Compound	Space group	Functional	Remark	Result
NaCa2AlS4	I-42m, No. 121	MACE-MPA-0 (machine-learned potential)	doubtful: the cell is unstable against strain in DFT	c11 76.00 GPa; c12 22.51 GPa; c13 25.41 GPa; c33 18.61 GPa; c44 9.72 GPa
Zn3BN3	P4/mmm, No. 123	MACE-MPA-0 (machine-learned potential)	-	c11 260.1 GPa; c12 58.00 GPa; c13 91.18 GPa; c33 224.2 GPa; c44 26.24 GPa
LaNbSe4	I41/a	DFT-PBEsol	doubtful: the cell is unstable against strain in DFT	c11 77.78 GPa; c12 47.33 GPa; c13 40.91 GPa; c33 65.65 GPa; c44 6.36 GPa
RbNa2CuSe2	I4mm	DFT-PBEsol	doubtful: the cell is unstable against strain in DFT	c11 32.70 GPa; c12 8.62 GPa; c13 19.34 GPa; c33 48.43 GPa; c44 -8.42 GPa
Ti2Hg	I4/mmm, No. 139	PET-OMAD-S (machine-learned potential)	-	c11 174.3 GPa; c12 47.92 GPa; c13 85.99 GPa; c33 137.9 GPa; c44 58.24 GPa
LiAuSi2	P-6m2	SOGGA	doubtful: the cell is unstable against strain in DFT	c11 2.95 GPa; c12 9.39 GPa; c13 2.43 GPa; c33 318.6 GPa; c44 -7.96 GPa
CoInSn4	P4/mmm, No. 123	PET-OMat-S (machine-learned potential)	-	c11 72.08 GPa; c12 52.28 GPa; c13 36.11 GPa; c33 65.35 GPa; c44 -3.28 GPa
NaInI4	I-4	PET-OMat-S+D3(BJ) (machine-learned potential)	-	c11 5.30 GPa; c12 4.75 GPa; c13 5.07 GPa; c33 3.83 GPa; c44 2.23 GPa
CuPtO3	R-3, No. 148	CHGNet 0.3.0 (machine-learned potential)	-	c11 196.9 GPa; c12 117.9 GPa; c13 81.26 GPa; c33 108.9 GPa; c44 -4.41 GPa
Ag2CuSi	P4/mmm, No. 123	DFT-PBEsol	doubtful: the cell is unstable against strain in DFT	c11 117.1 GPa; c12 135.1 GPa; c13 110.1 GPa; c33 182.0 GPa; c44 49.81 GPa
Ti2CoPb	F-43m	SevenNet-0 (machine-learned potential)	-	c11 117.9 GPa; c12 121.9 GPa; c44 5.44 GPa
Ta2Cu	I4/mmm, No. 139	DFT-HSE06	doubtful: the cell is unstable against strain in DFT	c11 264.2 GPa; c12 173.3 GPa; c13 131.7 GPa; c33 253.8 GPa; c44 71.13 GPa
Rh3As2	P-3m1, No. 164	DFT-HSE06	doubtful: the cell is unstable against strain in DFT	c11 62.27 GPa; c12 406.4 GPa; c13 148.8 GPa; c33 211.3 GPa; c44 -203.1 GPa
ScGa4AlSb6	P3m1, No. 156	DFT-PBEsol	doubtful: the cell is unstable against strain in DFT	c11 81.47 GPa; c12 35.93 GPa; c13 28.99 GPa; c33 100.6 GPa; c44 -17.58 GPa
Zr3Pt3Ge2C	I-4m2, No. 119	PET-OMAD-S (machine-learned potential)	-	c11 206.0 GPa; c12 108.5 GPa; c13 146.7 GPa; c33 184.1 GPa; c44 -26.32 GPa
Ti3CuRh2	P4/mmm, No. 123	DFT-PBEsol	doubtful: the cell is unstable against strain in DFT	c11 173.9 GPa; c12 198.6 GPa; c13 179.9 GPa; c33 197.2 GPa; c44 65.41 GPa
Ni6In2C	Fm-3m, No. 225	PET-OMat-S (machine-learned potential)	-	c11 137.9 GPa; c12 149.7 GPa; c44 70.07 GPa
Ta2Pd	I4/mmm	PET-OMat-S (machine-learned potential)	doubtful: the cell is unstable against strain in DFT	c11 282.1 GPa; c12 120.4 GPa; c13 153.3 GPa; c33 270.1 GPa; c44 52.17 GPa
InSnP	F-43m	DFT (LDA)	-	c11 44.20 GPa; c12 56.24 GPa; c44 -28.46 GPa
SrInSn	P63mc, No. 186	PET-OMat-S (machine-learned potential)	-	c11 42.70 GPa; c12 46.50 GPa; c13 20.83 GPa; c33 45.15 GPa; c44 23.39 GPa
SrPbN2	I-42d, No. 122	PET-OMat-S+D3(BJ) (machine-learned potential)	doubtful: the cell is unstable against strain in DFT	c11 186.2 GPa; c12 59.08 GPa; c13 52.03 GPa; c33 62.85 GPa; c44 34.29 GPa
magnesium tellurite molybdate (MgMoTeO6)	P312, No. 149	SevenNet-l3i5 (machine-learned potential)	-	c11 152.8 GPa; c12 149.6 GPa; c13 52.16 GPa; c33 110.4 GPa; c44 28.92 GPa
Ca2ScNbO6	Fm-3m	BEEF-vdW	-	c11 305.4 GPa; c12 76.75 GPa; c44 -211.5 GPa
CuVN2	R-3m, No. 166	PET-OMAD-S (machine-learned potential)	doubtful: the cell is unstable against strain in DFT	c11 386.1 GPa; c12 160.9 GPa; c13 176.1 GPa; c33 274.0 GPa; c44 -89.77 GPa